DFT results

formula  space group  system  theory  remark  result  observed
Ba<sub>3</sub>SnBr<sub>2</sub>  Immm  -  r2SCAN meta-GGA  -  mean density of states in a window of roughly ±0.2 eV centred on E<sub>F</sub> 0.149 states/eV per atom  -
Ca<sub>4</sub>Se<sub>3</sub>  R-3m  -  optB86b-vdW  -  mean density of states in a window of roughly ±0.2 eV centred on E<sub>F</sub> 0.209 states/eV per atom  -
PtNi<sub>3</sub>Al<sub>4</sub>  Im-3m  -  OFR2  -  mean density of states in a window of roughly ±0.2 eV centred on E<sub>F</sub> 0.399 states/eV per atom  -
La<sub>2</sub>CoSiGe  Cm  -2.4% uniaxial strain along [100]  N12  -  mean density of states in a window of roughly ±0.2 eV centred on E<sub>F</sub> 0.828 states/eV per atom  -
MnNi<sub>5</sub>Al<sub>4</sub>  P4/mmm  -  DFT-LDA  -  mean density of states in a window of roughly ±0.2 eV centred on E<sub>F</sub> 0.540 states/eV per atom; spin polarisation near the Fermi level -11.50 %; largest atomic spin magnetic moment 3.198 Bohr magnetons  -
Ir3GaC  Pm-3m  -  HSE06 hybrid DFT  -  mean density of states in a window of roughly ±0.2 eV centred on E<sub>F</sub> 0.436 states/eV per atom; polycrystalline shear modulus in the Voigt-Reuss-Hill approximation 43.60 GPa; VRH Young's modulus 124.6 GPa; elastic tensor component C<sub>11</sub> 374.3 GPa; elastic tensor component C<sub>12</sub> 249.5 GPa; elastic tensor component C<sub>44</sub> 34.20 GPa  -
TiN  P-6m2  -  DFT (PBEsol)  -  mean density of states in a window of roughly ±0.2 eV centred on E<sub>F</sub> 0.683 states/eV per atom; average Fermi velocity 2.754 10⁵ m/s; spin polarisation near the Fermi level 28.11 %; polycrystalline shear modulus in the Voigt-Reuss-Hill approximation 168.4 GPa; VRH Young's modulus 419.3 GPa; elastic tensor component C<sub>11</sub> 519.4 GPa  TiN (Fm-3m): shear modulus = 173 GPa (Brillouin scattering), Young's modulus = 450 GPa (298 K)
NbMo2SiN2  P4mm  -  vdW-DF-cx  -  mean density of states in a window of roughly ±0.2 eV centred on E<sub>F</sub> 0.735 states/eV per atom  -
TiVB<sub>2</sub>  Pmc2<sub>1</sub>  at 10 GPa  r2SCAN meta-GGA  -  mean density of states in a window of roughly ±0.2 eV centred on E<sub>F</sub> 0.394 states/eV per atom  -
Zr<sub>2</sub>VN<sub>3</sub>  Immm  +0.5% uniaxial strain along [100]  DFT (PBEsol)  -  mean density of states in a window of roughly ±0.2 eV centred on E<sub>F</sub> 0.506 states/eV per atom; spin polarisation near the Fermi level 25.09 %; largest atomic spin magnetic moment 1.118 Bohr magnetons; strain energy E<sub>s</sub> 0.305 meV per atom; uniaxial stress (tension positive) 1.740 GPa  -
TiCu<sub>2</sub>Zn  P4/mmm  -  DFT (PBEsol)  -  mean density of states in a window of roughly ±0.2 eV centred on E<sub>F</sub> 0.792 states/eV per atom; average Fermi velocity 4.340 10⁵ m/s  -
Rh3ReAs4  Pm  +2% biaxial strain in the (001) plane  r2SCAN+SOC  -  mean density of states in a window of roughly ±0.2 eV centred on E<sub>F</sub> 0.513 states/eV per atom  -
NiO  P3m1  -  DFT (PBEsol)  -  mean density of states in a window of roughly ±0.2 eV centred on E<sub>F</sub> 0.973 states/eV per atom; spin polarisation near the Fermi level -37.53 %; largest atomic spin magnetic moment 1.352 Bohr magnetons  NiO (rock salt, Fm-3m): ordered moment = 2 μB (for Ni)
Hf<sub>3</sub>GeN  Cmcm  +1.6% biaxial strain in the (100) plane, other dimensions held  r2SCAN meta-GGA  -  mean density of states in a window of roughly ±0.2 eV centred on E<sub>F</sub> 0.379 states/eV per atom; strain energy E<sub>s</sub> 9.972 meV per atom; average in-plane stress (tensile positive) 6.239 GPa  -
CaLaAuCu  F-43m  -  HSE06 hybrid DFT  -  mean density of states in a window of roughly ±0.2 eV centred on E<sub>F</sub> 0.523 states/eV per atom; average Fermi velocity 6.010 10⁵ m/s  -
MoMnFeZn  F-43m  -  PBEsol+SOC  -  mean density of states in a window of roughly ±0.2 eV centred on E<sub>F</sub> 0.944 states/eV per atom; largest atomic spin magnetic moment 0.728 Bohr magnetons; maximum on-site orbital magnetic moment (absolute value) 0.023 Bohr magnetons  -
Hf<sub>2</sub>NbSi<sub>2</sub>Ge  Cmmm  on the lattice of Hf2VSi2Ge  HSE06 hybrid DFT  doubtful  mean density of states in a window of roughly ±0.2 eV centred on E<sub>F</sub> 0.407 states/eV per atom  -
full-Heusler FeCo<sub>2</sub>Ge  -  +1% biaxial strain in the (001) plane  r2SCAN meta-GGA  -  mean density of states in a window of roughly ±0.2 eV centred on E<sub>F</sub> 0.155 states/eV per atom; average Fermi velocity 9.756 10⁵ m/s; spin polarisation near the Fermi level 95.48 %; largest atomic spin magnetic moment 3.106 Bohr magnetons; strain energy E<sub>s</sub> 1.918 meV per atom; average in-plane stress (tensile positive) 2.784 GPa  -
TiMn<sub>2</sub>Se<sub>6</sub>  P-3m1  on the lattice of TiMn2S6  rev-vdW-DF2  -  mean density of states in a window of roughly ±0.2 eV centred on E<sub>F</sub> 0.527 states/eV per atom; spin polarisation near the Fermi level -30.08 %; largest atomic spin magnetic moment 2.453 Bohr magnetons; E<sub>MCA</sub> (positive: easy axis, negative: easy plane) 0.038 meV per atom; uniaxial magnetocrystalline anisotropy constant K<sub>u</sub> (positive for easy axis) 0.344 MJ/m³; element-resolved orbital moment for the most magnetic element 0.026 Bohr magnetons  -
A15 Nb<sub>3</sub>Si  Pm-3n  -  r2SCAN+rVV10  -  mean density of states in a window of roughly ±0.2 eV centred on E<sub>F</sub> 1.275 states/eV per atom  -
Ti4CdSiC2  P-6m2  -  DFT (PBEsol)  -  mean density of states in a window of roughly ±0.2 eV centred on E<sub>F</sub> 0.451 states/eV per atom  -
Ba<sub>2</sub>CuO<sub>3</sub>  Immm  -2.4% biaxial strain in the (001) plane, other dimensions held  DFT (PBEsol)  -  mean density of states in a window of roughly ±0.2 eV centred on E<sub>F</sub> 0.115 states/eV per atom; strain energy E<sub>s</sub> 14.11 meV per atom; average in-plane stress (tensile positive) -5.764 GPa  -
Rh3AgCu2Al2  Pmmm  +1.6% uniaxial strain along [010], other dimensions held  r2SCAN meta-GGA  -  mean density of states in a window of roughly ±0.2 eV centred on E<sub>F</sub> 0.358 states/eV per atom; strain energy E<sub>s</sub> 3.211 meV per atom; uniaxial stress (tension positive) 4.711 GPa  -
Co<sub>3</sub>AlNi<sub>4</sub>  P2/m  on the lattice of Co3CuNi4  DFT (PBEsol)  -  mean density of states in a window of roughly ±0.2 eV centred on E<sub>F</sub> 1.181 states/eV per atom; spin polarisation near the Fermi level -66.54 %; largest atomic spin magnetic moment 1.437 Bohr magnetons  -
CdSnZnSe<sub>3</sub>  P3m1  -  HSE06 hybrid DFT  -  mean density of states in a window of roughly ±0.2 eV centred on E<sub>F</sub> 0.068 states/eV per atom  -
VCr<sub>2</sub>  P2<sub>1</sub>/m  -  SCAN  -  mean density of states in a window of roughly ±0.2 eV centred on E<sub>F</sub> 0.598 states/eV per atom  -
Hf2Ti4NiSb  Pm  -  HSE06 hybrid DFT  -  mean density of states in a window of roughly ±0.2 eV centred on E<sub>F</sub> 0.637 states/eV per atom  -
Ni<sub>5</sub>Pd  P4/mmm  spins ferromagnetic  r2SCAN+rVV10  -  mean density of states in a window of roughly ±0.2 eV centred on E<sub>F</sub> 1.265 states/eV per atom; spin polarisation near the Fermi level -76.26 %; largest atomic spin magnetic moment 0.810 Bohr magnetons  -
Ti5W4  P-3m1  -  MS-PBEl  -  mean density of states in a window of roughly ±0.2 eV centred on E<sub>F</sub> 1.361 states/eV per atom  -
PbO<sub>2</sub>  Fm-3m  -  DFT-LDA  -  mean density of states in a window of roughly ±0.2 eV centred on E<sub>F</sub> 0.283 states/eV per atom; average Fermi velocity 2.162 10⁵ m/s  -
V<sub>2</sub>MoNi  P4/mmm  -  HSE12s  -  mean density of states in a window of roughly ±0.2 eV centred on E<sub>F</sub> 0.837 states/eV per atom; average Fermi velocity 3.306 10⁵ m/s  -
Rh<sub>3</sub>Zn<sub>2</sub>Sb  P-3m1  -2.4% uniaxial strain along [11-20], other dimensions held  LAK  -  mean density of states in a window of roughly ±0.2 eV centred on E<sub>F</sub> 0.455 states/eV per atom  -